Calculations on a free-standing (101) film of 8 cation layers cut from polar orthorhombic (Pca21) ZrO2 (polar axis c, with 4 H2O taken up on each face and 1 × (H⁺ taken off on the positive face and H⁺ added on the negative face) per 37 Å² cell) with r2SCAN+rVV10 (remark: not checked against measurements) yield a surface stress fxx (x along the 5.06 Å cell edge, tensile > 0) of 0.58 N/m and an absolute in-plane shear surface stress parallel to the 5.06 Å cell edge of 0.22 N/m.
With PBEsol on HSE06 geometries, we obtain for a Rh interstitial defect (Rh_i) in monoclinic HfO2 (+2 charge state, S = 1/2, near-Ci symmetry) a total spin-up minus spin-down population of the Hf atoms of 0.01 electrons, a total spin-up minus spin-down population of the O atoms of 0.28 electrons and a total spin-up minus spin-down population of the Rh atoms of 0.72 electrons.
Calculations on a-La2O3/a-HfO2 interface with a nearby oxygen vacancy (0.5 Å into the amorphous HfO2 from interface 1, total charge +1, reaction: H in the O vacancy → the vacancy + H on a nearby anion) with r2SCAN + transition-state theory with a kT/h prefactor (remark: one path at one site in one model; not checked against measurements) yield a log10(k_forward [s⁻¹]), ZPE included, at 125 °C of -22.8 and a log10(k_forward [s⁻¹]), ZPE included, at 400 °C of -8.0.
Calculations on an O atom (bonded to 4 Zn; 3.69 Å from the defect) at an O vacancy holding two H (charge +2; as one H on metal and a hydroxyl; the missing O was bonded to 1 Ga and 3 Zn; nearest metals Ga at 1.7 Å, Zn at 2.3 Å, Zn at 2.8 Å, Zn at 3.0 Å and Zn at 3.4 Å) in amorphous Ga-Zn oxide (Ga:Zn = 1:2) with HSE06 on r2SCAN geometries (remark: such values missed their lab check; a learned potential made the glass) yield a ¹⁷O quadrupolar coupling constant C_Q of 2.74 MHz.
Calculations on gaseous Mn(CF3)(CO)5 (name: pentacarbonyl(trifluoromethyl)manganese) with binary-encounter-Bethe (BEB) theory on G0W0 levels//ωB97X-D3(BJ) (remark: not checked against measurements) yield a total cross section for ionization by electron impact at 70 eV of 22.2 Å², a total cross section for ionization by electron impact at 100 eV of 23.3 Å², a total cross section for ionization by electron impact at 200 eV of 20.8 Å², a total cross section for ionization by electron impact at 500 eV of 13.4 Å² and a total cross section for ionization by electron impact at 1000 eV of 8.48 Å².
With HSE06, we obtain for a N–Na defect pair (N_O–Na_i) in quartz (SiO2) (space group No. 154) (charge -1, spin 1/2, about C1 symmetry, nucleus: Si with 4 O at 1.66 to 1.76 Å, with the most spin) (remark: this charge is never the stable one) an atomic spin population (Voronoi partitioning) of 0.457 electrons, a s-projected spin magnetization within the atom's PAW sphere of 0.087 electrons, a net p-electron spin within the atom's projector augmented-wave sphere of 0.101 electrons and a d-orbital spin population in the atom's PAW sphere of 0.026 electrons.
Calculations on a W interstitial defect (W_i) in zincblende GaAs (M_tot = 1 μ_B at q = +1, M_tot = 0 μ_B at q = 0) with DD-r2SCAN yield a total mass-weighted distortion ΔQ (+1/0) of 2.94 amu^½ Å and a maximum displacement of any atom between the q = +1 and q = 0 geometries of 0.16 Å.
Calculations on the etch step CH3F(g) → CH3 (on 1 O) + F (on 2 Ga), with the surface's Ga-O parted (CH3F breaking its C-F bond) on bare β-Ga2O3(010) (1.37 nm² cell) with r2SCAN+rVV10 (remark: the surface is metastable, as it has a lower form; charges from the smooth valence density) yield a Bader charge of the reacting Ga atom at the transition state of 1.88 e, a Bader charge of the reacting O atom at the transition state of -1.18 e, a Bader charge of the reacting C atom at the transition state of -0.04 e and a Bader charge of the reacting F atom at the transition state of -0.71 e.
Calculations on the transition state of the gas-phase silylation SiH2I2 + Si2Cl6 → SiHI2SiCl3 + SiHCl3 (singlet path) with ωB97X-D3(BJ) yield a length of the breaking Si–H bond of 1.62 Å, a breaking-bond Si-H MBO of 0.42, a length of the breaking Si–Si bond of 2.79 Å, a Mayer BO (Si-Si, breaking) of 0.41, a r_Si–Si (bond being formed) of 2.76 Å and a Mayer BO (Si-Si, forming) of 0.44.
With harmonic transition-state theory on RPBE//rev-vdW-DF2, we obtain for the reaction HI* → H* + I* on Ru(0001) precovered with 3.1 Me-amd per nm² (1.59 nm² cell, Me-amd: N,N'-dimethylacetamidinate) (remark: the saddle is mainly another motion than the bond's breaking; the reactant is unbound in this method, so this means little) a log10(k1/s⁻¹), forward step, T = 200 °C of -1.5, a log10(k1/s⁻¹), forward step, T = 300 °C of 0.9 and a log10(k1/s⁻¹), forward step, T = 400 °C of 2.5.
With r2SCAN+rVV10//rev-vdW-DF2, we obtain for the reaction MoO2F2* → MoOF2* + O* on Mo(110) precovered with 10.7 NH per nm² (1.12 nm² cell) (remark: the same calculation in rev-vdW-DF2 missed its lab check on clean surfaces' barriers; the layer rearranges into a higher form than its reference, and a lower one may exist; the barrier may be too high, as the path starts above the reactants' lowest state; the saddle has no imaginary mode on a rigid slab; the saddle is mainly another motion than the bond's breaking) an activation energy from the adsorbed reactant of 0.79 eV.
With r2SCAN, we obtain for interstitial C in MgZn3Se4 (space group P-43m) (an ordered alloy) (remark: the spin is unsure; a lower state may be missing) an on-site magnetic moment of C in the -1 charge state, integrated over the PAW sphere of 0.31 Bohr magnetons.
Calculations on Mn substituting for Ni at the coincidence interface of Si-terminated NiSi2(111) with O-terminated α-quartz SiO2(0001) (areal solute density 1/0.88 nm⁻², commensurate 7:4 surface cells, θ = 19.1°, ε(SiO2) = 2.4%, 2.4%) with RPBE (remark: the same calculation in r2SCAN missed its lab check; an idealized interface, with no sites tried inside the SiO2; the partner has distorted; the conductor would break within itself first; the bare oxygen-rich face may have a lower form) yield a free-surface minus interface segregation energy per solute atom (Rice-Wang, negative = embrittling), with the solute on the NiSi2 fracture surface of -0.02 eV.
Calculations on Be on Si's site next to S on C's site in 4H-SiC (space group P63mc) (4H polytype, charge +1, spin 1/2, on the hexagonal site of Si and the quasi-cubic site of C, about C1 symmetry, nucleus: Si with 4 C at 1.87 to 1.90 Å, 1.87 Å from the atom with the most spin) with HSE06 yield an atomic spin population (Voronoi partitioning) of 0.006 electrons, a s-projected spin magnetization within the atom's PAW sphere of -0.003 electrons, a net p-electron spin within the atom's projector augmented-wave sphere of -0.003 electrons and a d-orbital spin population in the atom's PAW sphere of 0.010 electrons.
Calculations on the gas-phase abstraction ScBr3 + GeH3 → ScBr2 + GeH3Br with transition-state theory with Eckart tunneling on r2SCAN-D4//ωB97X-D3(BJ) (remark: not checked against measurements; in ωB97M-V at 300 °C it's limited by the products' separation, so only an upper bound; a lower saddle may exist; overstated, as the saddle lies below the reactants) yield a log10 k at 100 °C (high-pressure limit, k in cm³ molecule⁻¹ s⁻¹) of -24.7, a log10 k at 200 °C (high-pressure limit, k in cm³ molecule⁻¹ s⁻¹) of -21.5, a log10 k at 300 °C (high-pressure limit, k in cm³ molecule⁻¹ s⁻¹) of -19.4 and a log10 k at 400 °C (high-pressure limit, k in cm³ molecule⁻¹ s⁻¹) of -17.9.
With TASK, we obtain for an In vacancy near the pseudomorphic In0.5Ga0.5As/InP(001) interface (d = 8.1 Å from interface 1 into In0.5Ga0.5As, NN: 4 As) (remark: one site in one model; one charge is only metastable; the defect moves or rebonds away from this site; the same calculation in HSE06 missed its lab check) a (0/-1) charge transition level above the VBM of In0.5Ga0.5As of -0.16 eV.
With optB88-vdW//rev-vdW-DF2, we obtain for the elementary step Al(CH3)Cl* → Al(CH3)* + Cl* on D0₂₃-type ZrAl3(110) with Al termination (remark: the same calculation in rev-vdW-DF2 missed its lab check) an activation energy from the adsorbed reactant of 0.13 eV.
Calculations on the wet-etch reaction in which liquid water breaks the Ge-Ge bond of germanium modeled as a Ge(GeH3)(OH)2-GeH3 cluster (extra explicit H2O: 6, medium: pure water, mechanism: direct with no adduct) with ωB97M-V/SMD//B3LYP-D4 (remark: this method missed its lab check; the change with temperature is unreliable; ωB97M-V's barriers for Ge and SiGe are far above those from measured etch rates) yield a free energy of activation ΔG_act (80 °C, max. rise from reactants or any prior minimum) of 140.5 kJ/mol, a lg(k/s⁻¹) per bond from Eyring theory in pure H2O at 80 °C of -7.9, a free energy of activation ΔG_act (160 °C, max. rise from reactants or any prior minimum) of 156.6 kJ/mol and a lg(k/s⁻¹) per bond from Eyring theory in pure H2O at 160 °C of -5.9.
With HSE06, we obtain for a B–vacancy defect pair (B_Ga–V_N) in alpha-GaN (overall spin moment 1 μB when the defect charge is +2, 0 μB when it is +1, metastable arrangement when it is +1) (remark: one charge is never the lowest (negative U); such values missed their lab check) a full width at half maximum of the emission band at 0 K for electron capture at charge +2 of 0.42 eV.
Calculations on B on Ru's site in amorphous Ru80P20 (mean over sites) with PBEsol on r2SCAN geometries (remark: the same calculation in r2SCAN missed its lab check; a learned potential made the glass; some hops differ from the host atom's; sites were chosen for an easy hop of the host's atom) yield a relative activation energy for vacancy hopping vs Ru (barrier difference less binding) of 0.16 eV.
Calculations on polar orthorhombic (Pca21) HfO2 with Sc on 6.25% of the cation sites and compensating vacancies on 1.56% of the O sites (clamped to the polar phase's (001) plane at 0% biaxial strain, in its own lowest orientation, one quasi-random Hf30Sc2O63 cell) with HSE06 on r2SCAN+rVV10 geometries (remark: not checked against measurements) yield a highest occupied level relative to that of the polar Pca2_1 film, aligned at the anions of 0.00 eV and a ΔEC relative to the polar Pca21 film (aligned at the anions) of 0.00 eV.
With LC-ωPBE-D3(BJ)/SMD//B3LYP-D4, we obtain for the aqueous-phase scission of the Si-C linkage by HF2⁻ in the Si(OH)3-CH3 cluster representing an organosilicate low-κ dielectric (+1 explicit H2O, [etchant] = 1 M, associative route) (remark: this method missed its lab check; the change with temperature is unreliable; B3LYP-D4 and ωB97M-V disagree, so the saddle may be misplaced; with so few waters the barrier may be far off) a base-10 logarithm of the per-bond Eyring rate in s⁻¹ at 80 °C and an etchant concentration of 1 mol L⁻¹ of -12.1.
With HSE06, we obtain for W on Hf's site next to interstitial H in HfZrO4 (space group Pc) (polar orthorhombic phase, Hf and Zr in alternate (001) planes, charge -2, spin 1/2, about C1 symmetry, nucleus: H with 1 W at 1.71 Å, 1 Zr at 2.16 Å and 1 Hf at 2.21 Å, part of the defect, 1.71 Å from the atom with the most spin) an isotropic ¹H HFCC a_iso of -32.5 MHz, a ¹H anisotropic hyperfine constant b (A∥ = a + 2b) of 10.5 MHz, an atomic spin population (Voronoi partitioning) of 0.030 electrons, a s-projected spin magnetization within the atom's PAW sphere of -0.008 electrons and a net p-electron spin within the atom's projector augmented-wave sphere of 0.001 electrons.
Calculations on Bi on Al's site in α-Al2O3 (space group R-3c) (net spin 1 μB at charge +1 and 0 μB at charge 0) with DD-r2SCAN (remark: such values missed their lab check) yield a full width at half maximum of the emission band at 0 K for electron capture at charge +1 of 0.68 eV and a 0 K emission peak width (FWHM) for capture of a VBM hole by the 0 charge state of 0.63 eV.